DFT results

amorphous Ga-Zn oxide (Ga:Zn = 1:5), O atom (bonded to 1 Ga and 3 Zn at 1.86 to 2.16 Å), defect-free, quenched sample 6; LAK on r²SCAN geometries (remark: such values missed their lab check; a learned potential made the glass); C_Q (e²qQ/h) of ¹⁷O: 2.52 MHz
In-Ga-Zn oxide (amorphous, 10:1:1 metal atomic ratio), O atom (bonded to 4 In and 1 Zn; to 3 In without the defect; 3.55 Å from the defect) at an O vacancy holding one H (charge -1; as H on metal; the missing O was bonded to 2 In and 1 Ga; nearest metals In at 1.6 Å, In at 2.1 Å, Ga at 2.4 Å, Zn at 3.6 Å and In at 3.9 Å); HSE06 on r²SCAN geometries (remark: such values missed their lab check; a learned potential made the glass; it may ionize in a larger cell; metals trap two of the electrons, and in HSE06 such forms are almost never as stable as charge +1); C_Q (e²qQ/h) of ¹⁷O: 4.20 MHz
amorphous In-Ga oxide (In:Ga = 1:2), O atom (bonded to 1 In and 2 Ga at 1.84 to 2.32 Å), defect-free, quenched sample 3; LAK on r²SCAN geometries (remark: such values missed their lab check; a learned potential made the glass); C_Q (e²qQ/h) of ¹⁷O: 4.64 MHz
In-Ga-Zn oxide (amorphous, 2:1:1 metal atomic ratio), O atom (bonded to 3 In and 1 Zn at 1.98 to 2.28 Å), non-defective cell, melt-quench realization 8; r²SCAN with semicore states (remark: such values missed their lab check; a learned potential made the glass); C_Q (e²qQ/h) of ¹⁷O: 1.70 MHz
In-Ga-Zn oxide (amorphous, 1:2:1 metal atomic ratio), O atom (bonded to 1 In, 2 Ga and 1 Zn; 2.70 Å from the defect) at an O vacancy (charge 0; the missing O was bonded to 1 In, 1 Ga and 1 Zn; nearest metals Ga at 1.7 Å, Zn at 1.7 Å, In at 2.9 Å, Ga at 3.1 Å and Ga at 3.2 Å); HSE06 on r²SCAN geometries (remark: such values missed their lab check; a learned potential made the glass; includes a lasting rearrangement of the glass); C_Q (e²qQ/h) of ¹⁷O: 2.60 MHz
a-GaZnO (Ga:Zn = 1:2), O atom (bonded to 1 Ga and 3 Zn; 3.28 Å from the defect) at interstitial H (charge +1; as a hydroxyl; nearest metals Ga at 2.3 Å, Zn at 2.4 Å, Ga at 2.4 Å, Ga at 2.6 Å and Zn at 2.7 Å); r2SCAN meta-GGA (remark: such values missed their lab check; a learned potential made the glass); C_Q (e²qQ/h) of ¹⁷O: 3.23 MHz; asymmetry parameter of the nuclear quadrupole interaction: 0.60
amorphous In-Ga-Zn oxide (In:Ga:Zn = 2:1:3), O atom (bonded to 2 In and 1 Zn; 2.68 Å from the defect) at an O vacancy (charge +2; the missing O was bonded to 3 In and 1 Zn; nearest metals In at 2.1 Å, In at 2.4 Å, In at 2.7 Å, Zn at 2.8 Å and Zn at 3.4 Å); HSE06 on r²SCAN geometries (remark: such values missed their lab check; a learned potential made the glass; includes a lasting rearrangement of the glass); C_Q (e²qQ/h) of ¹⁷O: 5.18 MHz
a-GaZnO (Ga:Zn = 2:1), O atom (bonded to 2 Ga and 1 Zn; 3.53 Å from the defect) at an O vacancy holding one H (charge +1; as H on metal; the missing O was bonded to 2 Ga and 1 Zn; nearest metals Ga at 2.1 Å, Zn at 2.4 Å, Ga at 2.5 Å, Ga at 2.6 Å and Zn at 3.2 Å); HSE06 on r²SCAN geometries (remark: such values missed their lab check; a learned potential made the glass); C_Q (e²qQ/h) of ¹⁷O: 6.79 MHz
a-InZnO (In:Zn = 1:2), O atom (bonded to 1 In and 2 Zn; 3.73 Å from the defect) at interstitial H (charge -1; as a hydroxyl; nearest metals Zn at 2.3 Å, In at 2.4 Å, Zn at 2.5 Å, Zn at 2.6 Å and In at 3.1 Å); HSE06 on r²SCAN geometries (remark: such values missed their lab check; a learned potential made the glass; it may ionize in a larger cell; metals trap two of the electrons, and in HSE06 such forms are almost never as stable as charge +1; includes a lasting rearrangement of the glass); C_Q (e²qQ/h) of ¹⁷O: 4.79 MHz
In-Ga-Zn oxide (amorphous, 1:3:6 metal atomic ratio), O atom (bonded to 1 In and 3 Zn; 2.82 Å from the defect) at an O vacancy holding two H (charge 0; as two H on metals; the missing O was bonded to 4 Zn; nearest metals Zn at 1.8 Å, Zn at 2.1 Å, Zn at 2.4 Å, Zn at 2.8 Å and Ga at 3.4 Å); LAK on r²SCAN geometries (remark: such values missed their lab check; a learned potential made the glass; the sign means little, as η is near 1); C_Q (e²qQ/h) of ¹⁷O: -1.25 MHz
amorphous In-Ga-Zn oxide (In:Ga:Zn = 3:1:1), O atom (bonded to 3 In and 1 Ga at 1.84 to 2.49 Å), defect-free, quenched sample 5; r²SCAN with semicore states (remark: such values missed their lab check; a learned potential made the glass; the sign means little, as η is near 1); C_Q (e²qQ/h) of ¹⁷O: 3.61 MHz
InGaZnO4 with an amorphous structure, O atom (neighbours Ga at 1.82 Å (which has 4 O), Ga at 1.89 Å (4 O), In at 2.12 Å (6 O); 2.58 Å from the defect) at interstitial H (charge -1; as H on metal; nearest metals Ga at 1.7 Å, Zn at 1.7 Å, Zn at 2.7 Å, Ga at 3.3 Å and Ga at 3.3 Å); LAK on r²SCAN geometries (remark: such values missed their lab check; a learned potential made the glass; usually not the lowest form at this charge; includes a lasting rearrangement of the glass); C_Q (e²qQ/h) of ¹⁷O: 4.76 MHz; asymmetry parameter of the nuclear quadrupole interaction: 0.78
In-Ga-Zn oxide (amorphous, 5:1:3 metal atomic ratio), O atom (bonded to 3 In at 2.08 to 2.17 Å), non-defective cell, melt-quench realization 6; r²SCAN with semicore states (remark: such values missed their lab check; a learned potential made the glass); C_Q (e²qQ/h) of ¹⁷O: 4.93 MHz
In-Ga-Zn oxide (amorphous, 1:4:1 metal atomic ratio), O atom (bonded to 1 In, 1 Ga and 1 Zn; 3.13 Å from the defect) at an O vacancy holding two H (charge +2; as one H on metal and a hydroxyl; the missing O was bonded to 3 Ga; nearest metals Ga at 1.5 Å, Zn at 2.9 Å, Ga at 3.0 Å, Ga at 3.0 Å and Ga at 3.0 Å); HSE06 on r²SCAN geometries (remark: such values missed their lab check; a learned potential made the glass; includes a lasting rearrangement of the glass); C_Q (e²qQ/h) of ¹⁷O: 5.41 MHz
a-InZnO (In:Zn = 1:3), O atom (bonded to 4 Zn; 3.19 Å from the defect) at an O vacancy (charge 0; the missing O was bonded to 1 In and 3 Zn; nearest metals In at 1.7 Å, Zn at 1.8 Å, Zn at 2.1 Å, Zn at 2.5 Å and In at 3.3 Å); HSE06 on r²SCAN geometries (remark: such values missed their lab check; a learned potential made the glass; it may ionize in a larger cell); C_Q (e²qQ/h) of ¹⁷O: -1.83 MHz
a-GaZnO (Ga:Zn = 1:1), O atom (bonded to 2 Ga and 2 Zn; to 2 Ga and 1 Zn without the defect; 2.68 Å from the defect) at an O vacancy holding two H (charge +2; as one H on metal and a hydroxyl; the missing O was bonded to 2 Ga and 1 Zn; nearest metals Zn at 1.7 Å, Ga at 1.8 Å, Ga at 3.0 Å, Ga at 3.1 Å and Ga at 3.6 Å); HSE06 on r²SCAN geometries (remark: such values missed their lab check; a learned potential made the glass; includes a lasting rearrangement of the glass); C_Q (e²qQ/h) of ¹⁷O: 2.65 MHz